orthorhombic CsYZnTe<sub>3</sub> (Cmcm) / HSE06 / calculated smallest direct gap 2.19 eV